We ran r²SCAN+rVV10 on r²SCAN geometries on interstitially incorporated Cu in amorphous GeSe (energetically preferred site of each cell, arithmetic mean over cells) (remark: not checked against measurements; a learned potential made the glass) and found that its charge-state transition level (-/+) referenced to the VBM is 0.45 eV.